formula & space group & system & functional & remark & result \\
\hline
intermetallic TiFe$_{2}$Co$_{2}$Au & No. 44 & - & LDA & doubtful & density of states within about 0.2 eV of the Fermi energy 0.853 states/eV per atom; spin polarisation near the Fermi level -40.30 %; highest spin moment of any atom 2.191 Bohr magnetons \\
β-molybdenum monoboride & - & (001)-plane biaxial strain: -0.8% & HLE17 & - & density of states within about 0.2 eV of the Fermi energy 0.460 states/eV per atom; average Fermi velocity 5.507 10⁵ m/s \\